Simulation summary

crystal  symmetry  system  functional  remark  result
a-InGaZnO (In:Ga:Zn = 2:3:1) with one O atom replaced by Cl  -  -  HSE06 (relaxed in HSE06)  a learned potential made the glass; not checked against measurements; the sites that gave a value needn't be typical  width (standard deviation) of the distribution over sites of V_O filling energies (from half a molecule of Cl₂, charge going from +2 to +1, EF = E_CBM) 0.49 eV
hexagonal La2O3  P-3m1  F on O's site next to Ge on La's site, charge -1, spin 1/2, on the O site with 4 La at a mean 2.39 Å, about C1 symmetry, nucleus: O with 5 La at 2.39 to 2.85 Å, 3.44 Å from the atom with the most spin  DD-PBE0 on HSE06 geometries  this charge is never the stable one  a_iso(¹⁷O) -9.02 MHz; anisotropic ¹⁷O hyperfine coupling constant b (A∥ = a + 2b) -2.25 MHz; ¹⁷O nuclear quadrupole coupling e²Qq/h 1.52 MHz; Voronoi spin population of the atom 0.023 electrons
monoclinic HfO₂  -  point defect Cu_Hf, charge -2, 1 unpaired electron, Cu relaxed off the site, no free-carrier scattering, averaged over directions  HSE06 (partly with r²SCAN force constants) + T-matrix and Boltzmann transport  the same calculation in r2SCAN missed its lab check on dopants that give free carriers; the defect's scattering is probably a little low; leaves out scattering by the defect's spin or reorientation; the host's anharmonic force constants fit less well than usual  n_defect for a 10% reduction in κL at 300 K 4e+19 cm⁻³; n_defect for a 50% reduction in κL at 300 K 6e+20 cm⁻³
SiO₂ on Si₀.₅Ge₀.₅(001) coherently strained to Si  -  Si dangling bond (backed by two Si and one Ge, a centre of the Pb family) near the interface, 0.9 Å into the Si0.5Ge0.5 from interface 1, total charge 0, reaction: Si-Cl + H2O → Si-OH + HCl  HSE06  one path at one site in one model; not checked against measurements  E(initial) w.r.t. isolated passivated site (q = 0) + gas-phase H₂O 0.35 eV; saddle-point energy measured from the neutral passivated site and a gas-phase H₂O molecule at infinite separation 0.99 eV; product-state energy referenced to the isolated neutral passivated defect and gaseous H₂O 0.80 eV
a-Ga-Zn-O (cation ratio Ga:Zn = 1:1)  -  O atom (neighbours Ga at 1.85 Å (which has 4 O), Ga at 1.86 Å (4 O), Zn at 2.10 Å (3 O); 3.36 Å from the defect) at an O vacancy (charge 0; the missing O was bonded to 2 Ga and 1 Zn; nearest metals Ga at 1.6 Å, Zn at 1.7 Å, Ga at 2.8 Å, Zn at 3.0 Å and Ga at 3.2 Å)  HSE06 ΔSCF on r²SCAN geometries  not checked against measurements; a learned potential made the glass  O 1s BE shift vs. mean O BE of the defect-free film -0.45 eV
alpha-cristobalite SiO₂ (101) surface carrying 4.9 × 10¹⁴ single silanols/cm²  -  band of the O-H stretch of weakly hydrogen-bonded OH bonded to Si (the higher in wavenumber of 2 such; 3 modes per cell) at the reacting site before the step O-H* + HfI4 → O-HfI3* + HI, 1.6 nm² cell  rev-vdW-DF2  -  average length of the stretching bonds 0.976 angstrom
Nb monomer at an A step (square microfacet) on Pd(111)  -  -  PBEsol  the same calculation in r2SCAN+rVV10 missed its lab check on metal adatoms; one such structure, met by chance  Ead from the free atom, after surface incorporation or rearrangement -9.314 eV
non-crystalline TiSi₂O₆  -  one HCl molecule, at one cell's bottleneck, in a ring of 3 Ti, 4 Si and 7 O atoms, centred 2.14 Å from the nearest atom of the undisturbed glass, closest contact H to O 1.67 Å  transition-state theory on r²SCAN+rVV10  not checked against measurements; a learned potential made the glass; for the intact gas, which may also react with the glass; uncertain by an order of magnitude or more; a real film may be far more permeable  log10 P at 200 °C for that cell (dilute-gas permeability P in mol/(m·s·Pa)) -27.2; log10 P at 400 °C for that cell (dilute-gas permeability P in mol/(m·s·Pa)) -23.8; log10 P at 900 °C for that cell (dilute-gas permeability P in mol/(m·s·Pa)) -20.2
rutile cell of 16 TiO₂ formula units with substitution of 1 In for Ti and 1 Cl for O  -  lowest arrangement found, stress-free, space group Cm, the ideal rutile cell's axes a ≤ b  PBEsol  not checked against measurements; the rutile cell can't hold a distortion that may lower it  lattice parameter along the a axis 4.645 angstrom; unit-cell dimension b 4.684 angstrom; lattice parameter c 2.975 angstrom; V per formula unit 32.34 Å3; largest cell-angle deviation Δθ_max from 90° 2.0 deg
reaction Pt(CH3)3(Cp)* + H* → Pt(CH3)2(Cp)* + CH4* on Pt(111)  -  -  rev-vdW-DF2  this method missed its lab check  reaction barrier referenced to the separately adsorbed reactants 1.29 eV
a-In-Ga-O (cation ratio In:Ga = 1:5)  -  O atom (of a hydroxyl; neighbours Ga at 2.10 Å (which has 6 O), In at 2.13 Å (6 O), In at 2.33 Å (5 O); H at 0.980 Å; 0.98 Å from the defect) at interstitial H (charge +1; as a hydroxyl; nearest metals Ga at 2.3 Å, In at 2.4 Å, Ga at 2.5 Å, In at 2.7 Å and Ga at 2.8 Å)  r2SCAN  such values missed their lab check; a learned potential made the glass  ¹⁷O quadrupolar coupling constant C_Q 5.17 MHz; EFG asymmetry parameter η 0.72
4H-SiC  -  (P_C + Hᵢ) complex, on the quasi-cubic site of C, net spin 1 μB at charge +1 and 0 μB at charge 0, in a metastable form at charge +1  r2SCAN  one charge is never the lowest (negative U); such barriers missed their lab check, and real ones can be far lower  electron capture barrier Eb (classical, CCD, initial charge state q = +1) 1.42 eV; classical hole trapping barrier from configuration-coordinate potential energy curves, defect charge 0 before capture 0.06 eV; Marcus hole-capture barrier, q = 0 0.07 eV